Calculated properties

Calculations on Co7Mg4As6 (No. 229) with r²SCAN yield a N_3d(EF) of Co in states/(eV·Co atom) of 0.42, a N_4s(EF) of As in states/(eV·As atom) of 0.013 and a N_4p(EF) of As in states/(eV·As atom) of 0.14. Calculations on scandium orthovanadate (ScVO4) (No. 63) with r²SCAN yield a mh* (∥ a) of 0.97 m_0, a hole effective mass along [010] of 4.6 m_0 and a hole eff. mass (c direction) of 32 m_0.